DFT results

Within PBEsol (partly with r2SCAN force constants) + T-matrix and Boltzmann transport, the point defect H<sub>C</sub> in cubic diamond (C) (neutral defect with 1 unpaired electron, hydrogen relaxed off-center) (remark: the same calculation in r2SCAN missed its lab check; leaves out scattering by the defect's spin or reorientation; from a small supercell, whose images affect the defect strongly) is found to have a lattice thermal conductivity at 300 K (1e17 defects/cm³) of 2290 W/(m K), a lattice thermal conductivity at 300 K (1e18 defects/cm³) of 2140 W/(m K), a lattice thermal conductivity at 300 K (1e19 defects/cm³) of 1430 W/(m K) and a lattice thermal conductivity at 300 K (1e20 defects/cm³) of 520 W/(m K).
Within r2SCAN + T-matrix and Boltzmann transport, the point defect H<sub>As</sub> in cubic BAs (F-43m, no. 216) (charge-neutral defect, H displaced from the lattice site after relaxation) (remark: this method missed its lab check; rough, as it's largely extrapolated to long waves) is found to have a lattice thermal conductivity at 300 K (1e21 defects/cm³) of 33.7 W/(m K).
Cu on Si's site in 4H-SiC (P63mc) (4H polytype, hexagonal (h) Si site, neutral, 3 unpaired electrons, 1e20 defects/cm³, averaged over directions) was studied in r2SCAN + T-matrix and Boltzmann transport (remark: this method missed its lab check; leaves out scattering by the defect's spin or reorientation), where its lattice thermal conductivity at 300 K (with only the defect's mass change) equals 254 W/(m K) and its lattice thermal conductivity at 300 K (with only the defect's force-constant change) equals 273 W/(m K).
Within r2SCAN + T-matrix and Boltzmann transport, Sb on Zn's site in ZnInGaO4 (R3m) (ordered model, charge +1, no free-carrier scattering, 1e20 defects/cm³, averaged over directions) (remark: this method missed its lab check on dopants that give free carriers; the defect's scattering is probably a little low; the real, disordered material conducts heat much less well) is found to have a lattice thermal conductivity at 300 K (with only the defect's force-constant change) of 12.9 W/(m K).
Within HSE06 (partly with r2SCAN force constants) + T-matrix and Boltzmann transport, the point defect Si<sub>Al</sub> in zinc-blende AlAs (q = +1, defect density 1×10²⁰ cm⁻³, without phonon-carrier scattering) (remark: the same calculation in r2SCAN missed its lab check on dopants that give free carriers) is found to have a lattice thermal conductivity at 300 K (with only the defect's mass change) of 100 W/(m K).
The point defect Cu<sub>i</sub> in zinc-blende InP (q = +1, defect density 1×10²⁰ cm⁻³, without phonon-carrier scattering) was studied in r2SCAN + T-matrix and Boltzmann transport (remark: this method missed its lab check on dopants that give free carriers; the defect's scattering is probably a little low; rough, as an atom is too loosely held to be harmonic), where its lattice thermal conductivity at 300 K (with only the defect's force-constant change, as if it had no mass) equals 34.2 W/(m K).
The point defect Mg<sub>Ge</sub> in zinc-blende Ge<sub>0.5</sub>Si<sub>0.5</sub> (F-43m, no. 216) (ordered structure, -2 charge state, electron-phonon scattering neglected) was studied in PBEsol (partly with r2SCAN force constants) + T-matrix and Boltzmann transport (remark: the same calculation in r2SCAN missed its lab check on dopants that give free carriers; the change in the bonds probably reaches beyond the atoms calculated; the real, disordered material conducts heat much less well), where its lattice thermal conductivity at 300 K (1e17 defects/cm³) equals 108 W/(m K), its lattice thermal conductivity at 300 K (1e18 defects/cm³) equals 105 W/(m K), its lattice thermal conductivity at 300 K (1e19 defects/cm³) equals 84.7 W/(m K), its lattice thermal conductivity at 300 K (1e20 defects/cm³) equals 44.4 W/(m K) and its lattice thermal conductivity at 300 K (1e21 defects/cm³) equals 16.4 W/(m K).
Within HSE06 (partly with r2SCAN force constants) + T-matrix and Boltzmann transport, the point defect C<sub>O</sub> in corundum-type Ga<sub>2</sub>O<sub>3</sub> (1E20 defects/cm3 of charge +4, C shifted off its lattice site (interstitial-like, adjacent vacancy), phonon scattering by carriers not included) (remark: the same calculation in r2SCAN missed its lab check on dopants that give free carriers; the defect's scattering is probably a little low) is found to have a lattice thermal conductivity at 300 K (perpendicular to c) of 8.53 W/(m K) and a lattice thermal conductivity at 300 K (along c) of 9.90 W/(m K).